According to DFT (r2SCAN), an O atom (of a hydroxyl; neighbours In at 2.18 Å (which has 5 O), In at 2.26 Å (4 O); H at 0.975 Å; 0.98 Å from the defect) at interstitial H (charge -1; as a hydroxyl; nearest metals Ga at 2.4 Å, In at 2.5 Å, Zn at 2.6 Å, In at 2.6 Å and Ga at 3.5 Å) in amorphous InGaZnO4 (cooled at 3 K/ps) (remark: not checked against measurements; a learned potential made the glass; metals trap two of the electrons, and in HSE06 such forms are almost never as stable as charge +1; includes a lasting rearrangement of the glass; without the cell's charged background, about 0.2 eV higher per unit of positive charge; with the core hole its sign may differ) has an initial-state O 1s binding-energy shift (relative to its element's mean in the defect-free film) of -0.09 eV and an initial-state O 1s binding-energy shift (relative to the same atom without the defect) of 0.01 eV.